According to r2SCAN+rVV10, Rb2Sn2(NH3) [P21/c] has a mean Bader basin volume (Rb) of 31.4 Å³, a mean Bader basin volume (Sn) of 48.0 Å³, a mean Bader basin volume (N) of 20.1 Å³ and a mean Bader basin volume (H) of 4.7 Å³.
According to r2SCAN, Cu1 Hf1 Sc1 Zn1 [No. 99] has a mean Bader basin volume (Sc) of 11.8 Å³, a mean Bader basin volume (Hf) of 16.1 Å³, a mean Bader basin volume (Cu) of 20.5 Å³ and a mean Bader basin volume (Zn) of 21.5 Å³.
At the r2SCAN level, Ag6InO8Cl [Fm-3m] shows a mean Bader basin volume (Ag) of 16.7 Å³, a mean Bader basin volume (In) of 12.0 Å³, a mean Bader basin volume (Cl) of 31.7 Å³ and a mean Bader basin volume (O) of 11.6 Å³.
At the r2SCAN level, Al4 Ba3 Pd4 [No. 63] shows a mean Bader basin volume (Ba) of 28.7 Å³, a mean Bader basin volume (Pd) of 33.8 Å³ and a mean Bader basin volume (Al) of 11.7 Å³.
According to r2SCAN, Ca2Rh4AlSi3 [P-4m2] has a mean Bader basin volume (Ca) of 12.7 Å³, a mean Bader basin volume (Rh) of 23.0 Å³, a mean Bader basin volume (Al) of 7.2 Å³ and a mean Bader basin volume (Si) of 14.5 Å³.
According to r2SCAN+rVV10, Eu1 Po1 [No. 225] has a mean Bader basin volume (Eu) of 22.9 Å³ and a mean Bader basin volume (Po) of 51.3 Å³.
According to r2SCAN, K1 Na2 Ni1 O2 [No. 14] has a mean Bader basin volume (K) of 20.6 Å³, a mean Bader basin volume (Na) of 8.9 Å³, a mean Bader basin volume (Ni) of 22.7 Å³ and a mean Bader basin volume (O) of 18.7 Å³.
At the r2SCAN level, S2 Sc4 Zn1 [No. 63] shows a mean Bader basin volume (Sc) of 13.5 Å³, a mean Bader basin volume (Zn) of 33.3 Å³ and a mean Bader basin volume (S) of 24.9 Å³.
According to r2SCAN+U, Br6 In1 K2 Pu1 [No. 14] has a mean Bader basin volume (K) of 23.3 Å³, a mean Bader basin volume (In) of 31.9 Å³, a mean Bader basin volume (Pu) of 21.5 Å³ and a mean Bader basin volume (Br) of 44.3 Å³.
According to r2SCAN, Fe2 Sc3 Zr2 [No. 12] has a mean Bader basin volume (Sc) of 13.8 Å³, a mean Bader basin volume (Zr) of 23.2 Å³ and a mean Bader basin volume (Fe) of 26.2 Å³.
According to r2SCAN, Pd6AgGe [P4/mmm] has a mean Bader basin volume (Pd) of 15.4 Å³, a mean Bader basin volume (Ag) of 15.3 Å³ and a mean Bader basin volume (Ge) of 13.2 Å³.
At the r2SCAN level, Fe15 Ir1 [No. 221] shows a mean Bader basin volume (Fe) of 11.5 Å³ and a mean Bader basin volume (Ir) of 18.4 Å³.
According to r2SCAN, C2 Rh1 Sr2 [No. 164] has a mean Bader basin volume (Sr) of 20.8 Å³, a mean Bader basin volume (Rh) of 31.1 Å³ and a mean Bader basin volume (C) of 16.0 Å³.
According to r2SCAN+rVV10, H1 K3 O1 S4 W1 [No. 31] has a mean Bader basin volume (K) of 20.8 Å³, a mean Bader basin volume (W) of 14.2 Å³, a mean Bader basin volume (O) of 16.7 Å³, a mean Bader basin volume (H) of 6.3 Å³ and a mean Bader basin volume (S) of 35.6 Å³.
According to r2SCAN+rVV10, Ge1 Li2 Te4 Zr1 [No. 10] has a mean Bader basin volume (Li) of 4.2 Å³, a mean Bader basin volume (Zr) of 15.4 Å³, a mean Bader basin volume (Ge) of 18.8 Å³ and a mean Bader basin volume (Te) of 41.2 Å³.
At the r2SCAN level, Cr3 S2 Se2 [No. 12] shows a mean Bader basin volume (Cr) of 10.6 Å³, a mean Bader basin volume (Se) of 26.0 Å³ and a mean Bader basin volume (S) of 24.1 Å³.
According to r2SCAN, Al1 Li1 O6 Si2 [No. 15] has a mean Bader basin volume (Li) of 3.4 Å³, a mean Bader basin volume (Al) of 3.2 Å³, a mean Bader basin volume (Si) of 2.7 Å³ and a mean Bader basin volume (O) of 14.2 Å³.
At the r2SCAN level, Cr1 In1 Se2 [No. 160] shows a mean Bader basin volume (In) of 26.2 Å³, a mean Bader basin volume (Cr) of 10.9 Å³ and a mean Bader basin volume (Se) of 27.1 Å³.
According to r2SCAN, Ni4 Sb1 Sc1 [No. 216] has a mean Bader basin volume (Sc) of 10.0 Å³, a mean Bader basin volume (Ni) of 12.5 Å³ and a mean Bader basin volume (Sb) of 20.2 Å³.
At the r2SCAN level, As1 Ni6 Sb1 [No. 123] shows a mean Bader basin volume (Ni) of 10.9 Å³, a mean Bader basin volume (Sb) of 16.1 Å³ and a mean Bader basin volume (As) of 14.3 Å³.
According to r2SCAN, YFePdSi2 [I-4m2] has a mean Bader basin volume (Y) of 15.0 Å³, a mean Bader basin volume (Fe) of 13.8 Å³, a mean Bader basin volume (Pd) of 19.5 Å³ and a mean Bader basin volume (Si) of 16.8 Å³.
At the r2SCAN+rVV10 level, At1 Br7 Cs2 [No. 139] shows a mean Bader basin volume (Cs) of 46.5 Å³, a mean Bader basin volume (At) of 28.2 Å³ and a mean Bader basin volume (Br) of 40.8 Å³.
At the r2SCAN level, Cs3 H6 Rh1 [No. 225] shows a mean Bader basin volume (Cs) of 36.2 Å³, a mean Bader basin volume (Rh) of 19.0 Å³ and a mean Bader basin volume (H) of 10.2 Å³.
At the r2SCAN level, Ga1 Ir4 Zn2 Zr1 [No. 123] shows a mean Bader basin volume (Zr) of 11.2 Å³, a mean Bader basin volume (Ir) of 18.8 Å³, a mean Bader basin volume (Zn) of 10.2 Å³ and a mean Bader basin volume (Ga) of 10.0 Å³.